Calculated properties

| crystal | case | functional | remark | result |
|---|---|---|---|---|
| the reaction Sc(acac)2* → Sc(CH3C(O)CHC(CH2)O)(acac)* + H* on Al/Sc-terminated Al3Sc(111) | acac: acetylacetonate | harmonic transition-state theory on rev-vdW-DF2 | this method missed its lab check on barriers | log10 of the rate constant of the forward reaction in s⁻¹ at 200 °C 8.0; log10 of the rate constant of the forward reaction in s⁻¹ at 300 °C 9.0; log10 of the rate constant of the forward reaction in s⁻¹ at 400 °C 9.6; log10 of the site-normalized backward rate constant in s⁻¹ at unit coverages, 300 °C 6.1 |
| CH$_3$C(CH$_2$)OH* dissociation to CH$_3$C(CH)OH* + H* on the NiSi(111) surface exposing both Ni and Si | - | harmonic transition-state theory on rev-vdW-DF2 | this method missed its lab check on barriers | log10 of the rate constant of the forward reaction in s⁻¹ at 200 °C 0.8; log10 of the rate constant of the forward reaction in s⁻¹ at 300 °C 3.3; log10 of the rate constant of the forward reaction in s⁻¹ at 400 °C 5.0; log10 of the site-normalized backward rate constant in s⁻¹ at unit coverages, 300 °C 2.2; log10 of the reactive sticking coefficient at 300 °C -0.5 |
| reaction MoCl5* + H* → MoCl4* + HCl* on Si-terminated tetragonal MoSi2(112) precovered with 7.3 H per nm² | slab area 1.24 × 10⁻¹⁴ cm² per cell | harmonic transition-state theory on r2SCAN+rVV10//rev-vdW-DF2 | the same calculation in rev-vdW-DF2 missed its lab check on clean surfaces' barriers; the layer rearranges into a higher form than its reference, and a lower one may exist; it may split as it lands; the surface itself rearranges; the barrier may be too low, as DFT didn't follow the whole path; DFT didn't follow the whole path; may be too fast, as any rise to the separated fragments isn't counted | log10(k$_f$/s⁻¹) at 200 °C, per site at unit coverages -13.3; log10(k$_f$/s⁻¹) at 300 °C, per site at unit coverages -8.7; log10(k$_f$/s⁻¹) at 400 °C, per site at unit coverages -5.5 |
| Ta(CH$_3$)$_3$Cl$_2$* → Ta(CH$_3$)$_3$Cl* + Cl* on the N-terminated ε-TaN(10$\bar{1}$1) surface | - | harmonic transition-state theory on optB88-vdW//rev-vdW-DF2 | the same calculation in rev-vdW-DF2 missed its lab check on barriers; it probably has a faster way to split | log10 of the rate constant of the forward reaction in s⁻¹ at 200 °C 10.7; log10 of the rate constant of the forward reaction in s⁻¹ at 300 °C 11.1; log10 of the rate constant of the forward reaction in s⁻¹ at 400 °C 11.3; log10 of the site-normalized backward rate constant in s⁻¹ at unit coverages, 300 °C -1.6; log10 of the reactive sticking coefficient at 300 °C 0.0 |
| the reaction cyclo[C(CH2CH3)CH2CH2CH2CH]* → cyclo[C(CH2CH3)CH2CH2CHCH]* + H* on Ru(0001) | - | harmonic transition-state theory on optB88-vdW//rev-vdW-DF2 | the same calculation in rev-vdW-DF2 missed its lab check on barriers | log10 of the rate constant of the forward reaction in s⁻¹ at 200 °C 11.0; log10 of the rate constant of the forward reaction in s⁻¹ at 300 °C 11.4; log10 of the rate constant of the forward reaction in s⁻¹ at 400 °C 11.6; log10 of the site-normalized backward rate constant in s⁻¹ at unit coverages, 300 °C 7.0; log10 of the reactive sticking coefficient at 300 °C 0.0 |
| the reaction Al(C2H5)3* → Al(C2H5)2* + C2H5* on Al/Rh-terminated RhAl(110) | - | harmonic transition-state theory on r2SCAN+rVV10//rev-vdW-DF2 | the same calculation in rev-vdW-DF2 missed its lab check on barriers | log10 of the rate constant of the forward reaction in s⁻¹ at 200 °C 11.1; log10 of the rate constant of the forward reaction in s⁻¹ at 300 °C 11.4; log10 of the rate constant of the forward reaction in s⁻¹ at 400 °C 11.5; log10 of the site-normalized backward rate constant in s⁻¹ at unit coverages, 300 °C 9.2; log10 of the reactive sticking coefficient at 300 °C 0.0 |
| the reaction CoCl2* + SiH3* → CoCl* + SiH3Cl* on Co/Si-terminated CoSi(100) | - | harmonic transition-state theory on optB88-vdW//rev-vdW-DF2 | the same calculation in rev-vdW-DF2 missed its lab check on barriers | log10(k$_f$/s⁻¹) at 200 °C, per site at unit coverages 4.5; log10(k$_f$/s⁻¹) at 300 °C, per site at unit coverages 6.1; log10(k$_f$/s⁻¹) at 400 °C, per site at unit coverages 7.1; log10 of the site-normalized backward rate constant in s⁻¹ at unit coverages, 300 °C 9.3 |
| the reaction cyclo[CH2CH2CHCHCH2CHCHCH]* + O* → cyclo[CH2CHCHCHCH2CHCHCH]* + OH* on Rh(111) | - | harmonic transition-state theory on r2SCAN+rVV10//rev-vdW-DF2 | the same calculation in rev-vdW-DF2 missed its lab check on barriers; a lower path, on which other bonds change too, may exist; the slab's lower magnetic state isn't used | log10(k$_f$/s⁻¹) at 200 °C, per site at unit coverages 0.9; log10(k$_f$/s⁻¹) at 300 °C, per site at unit coverages 3.1; log10(k$_f$/s⁻¹) at 400 °C, per site at unit coverages 4.6; log10 of the site-normalized backward rate constant in s⁻¹ at unit coverages, 300 °C 0.7 |
| CH$_3$C(CH$_3$)N(ads) → CH$_3$C(CH$_2$)N(ads) + H(ads) on Si-terminated NiSi$_2$(111) | - | harmonic transition-state theory on RPBE//rev-vdW-DF2 | - | log10 of the rate constant of the forward reaction in s⁻¹ at 200 °C -2.0; log10 of the rate constant of the forward reaction in s⁻¹ at 300 °C 0.4; log10 of the rate constant of the forward reaction in s⁻¹ at 400 °C 2.1; log10 of the site-normalized backward rate constant in s⁻¹ at unit coverages, 300 °C 4.6 |
| iPr-amd* + N$_2$H$_4$* → HiPr-amd* + NH$_2$NH* on the Cu(111) surface | HiPr-amd: N,N'-diisopropylacetamidine, iPr-amd: N,N'-diisopropylacetamidinate | harmonic transition-state theory on optB88-vdW//rev-vdW-DF2 | the same calculation in rev-vdW-DF2 missed its lab check on barriers | log10(k$_f$/s⁻¹) at 200 °C, per site at unit coverages 6.3; log10(k$_f$/s⁻¹) at 300 °C, per site at unit coverages 7.2; log10(k$_f$/s⁻¹) at 400 °C, per site at unit coverages 7.7; log10 of the site-normalized backward rate constant in s⁻¹ at unit coverages, 300 °C 7.4 |
| CH$_2$NH$_2$(a) → CH$_2$(a) + NH$_2$(a) on the molybdenum (110) surface | - | harmonic transition-state theory on rev-vdW-DF2 | this method missed its lab check on barriers | log10 of the rate constant of the forward reaction in s⁻¹ at 200 °C 5.5; log10 of the rate constant of the forward reaction in s⁻¹ at 300 °C 6.9; log10 of the rate constant of the forward reaction in s⁻¹ at 400 °C 7.9; log10 of the site-normalized backward rate constant in s⁻¹ at unit coverages, 300 °C -2.9 |
| the reaction CH3CCH* → CH3CC* + H* on Si-terminated Mo5Si3(110) | - | harmonic transition-state theory on r2SCAN+rVV10//rev-vdW-DF2 | the same calculation in rev-vdW-DF2 missed its lab check on barriers | log10 of the rate constant of the forward reaction in s⁻¹ at 200 °C -1.9; log10 of the rate constant of the forward reaction in s⁻¹ at 300 °C 0.8; log10 of the rate constant of the forward reaction in s⁻¹ at 400 °C 2.8; log10 of the site-normalized backward rate constant in s⁻¹ at unit coverages, 300 °C 2.1; log10 of the reactive sticking coefficient at 300 °C 0.0 |
| SiH$_3$F(ads) → SiH$_3$(ads) + F(ads) on Si-terminated TaSi$_2$(10$\bar{1}$2) | - | harmonic transition-state theory on optB88-vdW//rev-vdW-DF2 | the same calculation in rev-vdW-DF2 missed its lab check on barriers | log10 of the rate constant of the forward reaction in s⁻¹ at 200 °C 7.0; log10 of the rate constant of the forward reaction in s⁻¹ at 300 °C 8.0; log10 of the rate constant of the forward reaction in s⁻¹ at 400 °C 8.7; log10 of the site-normalized backward rate constant in s⁻¹ at unit coverages, 300 °C 6.4; log10 of the reactive sticking coefficient at 300 °C -1.8 |
| the reaction NiH(tmeda)Cl* → Ni(tmeda)Cl* + H* on Al/Ni-terminated NiAl(110) | tmeda: tetramethylethylenediamine | harmonic transition-state theory on optB88-vdW//rev-vdW-DF2 | the same calculation in rev-vdW-DF2 missed its lab check on barriers; further bonds break past the saddle | log10 of the rate constant of the forward reaction in s⁻¹ at 200 °C 8.1; log10 of the rate constant of the forward reaction in s⁻¹ at 300 °C 9.0; log10 of the rate constant of the forward reaction in s⁻¹ at 400 °C 9.7; log10 of the site-normalized backward rate constant in s⁻¹ at unit coverages, 300 °C 10.5 |
| Ti(HCl)(NH$_2$)* fragmentation step giving Ti(NH$_2$)* + HCl* on a TiN(100) slab with an N/Ti mixed termination | - | harmonic transition-state theory on r2SCAN+rVV10//rev-vdW-DF2 | the same calculation in rev-vdW-DF2 missed its lab check on barriers; freeing the products takes more than this barrier; a reactant or product has no intact minimum | log10 of the rate constant of the forward reaction in s⁻¹ at 200 °C 7.4; log10 of the rate constant of the forward reaction in s⁻¹ at 300 °C 8.4; log10 of the rate constant of the forward reaction in s⁻¹ at 400 °C 9.1 |
| the reaction SiBrN(CH3)2* → N(CH3)2* + SiBr* on Si-terminated NbSi2(10-12) | - | harmonic transition-state theory on RPBE//rev-vdW-DF2 | - | log10 of the rate constant of the forward reaction in s⁻¹ at 200 °C 10.1; log10 of the rate constant of the forward reaction in s⁻¹ at 300 °C 10.7; log10 of the rate constant of the forward reaction in s⁻¹ at 400 °C 11.1; log10 of the site-normalized backward rate constant in s⁻¹ at unit coverages, 300 °C 7.1 |
| the reaction CH3CHCH3* → CH3CCH3* + H* on Al-terminated γ-TiAl(110) | - | harmonic transition-state theory on RPBE//rev-vdW-DF2 | - | log10 of the rate constant of the forward reaction in s⁻¹ at 200 °C -0.5; log10 of the rate constant of the forward reaction in s⁻¹ at 300 °C 1.9; log10 of the rate constant of the forward reaction in s⁻¹ at 400 °C 3.6; log10 of the site-normalized backward rate constant in s⁻¹ at unit coverages, 300 °C 5.1 |
| H-elimination step cyclo[CH(O)CHCH$_2$CH$_2$CHCH]* → cyclo[CH(O)CHCH$_2$CHCHCH]* + H* on an Ir(111) slab | - | harmonic transition-state theory on rev-vdW-DF2 | this method missed its lab check on barriers | log10 of the rate constant of the forward reaction in s⁻¹ at 200 °C 11.3; log10 of the rate constant of the forward reaction in s⁻¹ at 300 °C 11.6; log10 of the rate constant of the forward reaction in s⁻¹ at 400 °C 11.9; log10 of the site-normalized backward rate constant in s⁻¹ at unit coverages, 300 °C 4.5 |
| the reaction CH3C(O)CHC(CH2)O* → CH3C(O)CHC(CH)O* + H* on Si-terminated CoSi2(111) | - | harmonic transition-state theory on rev-vdW-DF2 | this method missed its lab check on barriers; the surface itself rearranges | log10 of the rate constant of the forward reaction in s⁻¹ at 200 °C 5.6; log10 of the rate constant of the forward reaction in s⁻¹ at 300 °C 6.9; log10 of the rate constant of the forward reaction in s⁻¹ at 400 °C 7.8; log10 of the site-normalized backward rate constant in s⁻¹ at unit coverages, 300 °C 5.8 |
| CH$_3$C(N)NC* fragmentation step giving CH$_3$CN* + CN* on a CoAl(110) slab with an Al/Co mixed termination | - | harmonic transition-state theory on RPBE//rev-vdW-DF2 | the program warned about an electronic state | log10 of the rate constant of the forward reaction in s⁻¹ at 200 °C 2.1; log10 of the rate constant of the forward reaction in s⁻¹ at 300 °C 4.0; log10 of the rate constant of the forward reaction in s⁻¹ at 400 °C 5.3 |
| surface step RuI$_2$(ads) → RuI(ads) + I(ads) on CsCl-structured RuSi(110) with mixed Ru/Si termination | - | harmonic transition-state theory on optB88-vdW//rev-vdW-DF2 | the same calculation in rev-vdW-DF2 missed its lab check on barriers | log10 of the rate constant of the forward reaction in s⁻¹ at 200 °C 6.1; log10 of the rate constant of the forward reaction in s⁻¹ at 300 °C 7.2; log10 of the rate constant of the forward reaction in s⁻¹ at 400 °C 8.0; log10 of the site-normalized backward rate constant in s⁻¹ at unit coverages, 300 °C 11.0 |
| reaction SiHN(C(CH3)(NCH3))(CH3)* → Me-amd* + SiH* on Sc/Si-terminated ScSi(010) (axes c < a < b) | Me-amd: N,N'-dimethylacetamidinate | harmonic transition-state theory on optB88-vdW//rev-vdW-DF2 | the same calculation in rev-vdW-DF2 missed its lab check on barriers; the program warned about an electronic state | log10 of the rate constant of the forward reaction in s⁻¹ at 200 °C 12.6; log10 of the rate constant of the forward reaction in s⁻¹ at 300 °C 12.7; log10 of the rate constant of the forward reaction in s⁻¹ at 400 °C 12.7; log10 of the site-normalized backward rate constant in s⁻¹ at unit coverages, 300 °C 1.6 |
| reaction C2H5* → C2H4* + H* on Al-terminated θ-CuAl2(001) precovered with 4.1 C2H5 per nm² | slab area 1.46 × 10⁻¹⁴ cm² per cell | harmonic transition-state theory on optB88-vdW//rev-vdW-DF2 | the same calculation in rev-vdW-DF2 missed its lab check on clean surfaces' barriers; the surface itself rearranges | log10 of the rate constant of the forward reaction in s⁻¹ at 200 °C -0.4; log10 of the rate constant of the forward reaction in s⁻¹ at 300 °C 2.0; log10 of the rate constant of the forward reaction in s⁻¹ at 400 °C 3.6; log10 of the site-normalized backward rate constant in s⁻¹ at unit coverages, 300 °C 3.0 |
| CCHCH$_2$O* + O* → CCHCHO* + OH* on Co(0001) | - | harmonic transition-state theory on rev-vdW-DF2 | this method missed its lab check on barriers | log10(k$_f$/s⁻¹) at 200 °C, per site at unit coverages 2.8; log10(k$_f$/s⁻¹) at 300 °C, per site at unit coverages 4.6; log10(k$_f$/s⁻¹) at 400 °C, per site at unit coverages 5.9; log10 of the site-normalized backward rate constant in s⁻¹ at unit coverages, 300 °C 4.2 |